1. melt-quenched amorphous InGaZnO$_4$ (quench rate 270 K/ps), O atom (bonded to 1 In and 2 Zn; 2.59 Å from the defect) at interstitial H (charge -1; as H on metal; nearest metals In at 1.8 Å, Zn at 2.1 Å, In at 2.8 Å, Ga at 3.1 Å and Zn at 3.3 Å): r²SCAN (remark: such values missed their lab check; a learned potential made the glass; usually not the lowest form at this charge; includes a lasting rearrangement of the glass) ¹⁷O quadrupolar coupling constant C_Q 5.07 MHz, quadrupolar asymmetry 0.64